{"formula": "4H-SiC", "case": "Ti_Si–Cl_C pair, 4H polytype, charge 0, spin 1/2, on the quasi-cubic site of C and the quasi-cubic site of Si, about Cs symmetry, nucleus: C with 3 Si at 1.83 to 1.84 Å and 1 Ti at 2.03 Å, 2.03 Å from the atom with the most spin, mean of 2 alike", "xc": "r²SCAN on HSE06 geometries", "remark": "the ground state is unsure; in a test radical the isotropic part was over 25% off the all-electron value", "¹³C Fermi contact term a [MHz]": -5.60, "b(¹³C) (where A∥ = a + 2b) [MHz]": 2.49}
{"formula": "cubic diamond (C)", "case": "B_C–Al_C pair, charge +1, spin 1/2, about Cs symmetry, nucleus: C with 4 C at 1.50 to 1.55 Å, 1.5 Å from the atom with the most spin", "xc": "PBEsol on HSE06 geometries", "remark": "probably depends on the cell's size", "¹³C Fermi contact term a [MHz]": -4.59, "b(¹³C) (where A∥ = a + 2b) [MHz]": 2.05, "net spin within the atom's Voronoi cell [electrons]": 0.012}